Simulation summary

quadruple perovskite LaCu3Ru4O12 by r²SCAN → elastic constant (C11) 396 GPa, elastic constant (C12) 153 GPa, elastic constant (C44) 74.1 GPa
Rb2NiCrSe4 (rubidium nickel chromium selenide) in Fddd by r2SCAN+rVV10 → hole mass (along b) 1.9 m_e, hole mass (along a) 6.5 m_e, hole mass (along c) 24 m_e
ZrIrP (zirconium iridium phosphide) in P2_1/m by r²SCAN → plasma frequency 2.21 eV, rms Fermi velocity 3.17 ×10⁵ m/s, resistivity times mean free path 34.3 ×10⁻¹⁶ Ω m², lowest plasma frequency 1.51 eV, highest plasma frequency 2.92 eV, resistivity times mean free path along best axis 21.1 ×10⁻¹⁶ Ω m²
Nb2Ru2In in Cmcm by r²SCAN → electrons per atom (filled shells, Nb 4d) 4.1, band centre from the Fermi level (filled shells, Nb 4d) -2.82 eV, electrons per atom (filled shells, Ru 4d) 7.3, band centre from the Fermi level (filled shells, Ru 4d) -2.88 eV, electrons per atom (filled shells, In 5s) 1.0, band centre from the Fermi level (filled shells, In 5s) -7.05 eV